At the r2SCAN level, a randomly mixed alloy of Y₀.₆₂₅La₀.₃₇₅VO₄ (space group No. 141) shows a mixing energy of 10.3 meV/atom, an interaction parameter of 0.263 eV per shared site, a density of 4.40 g/cm³ and a volume above Vegard's law of 0.1 %.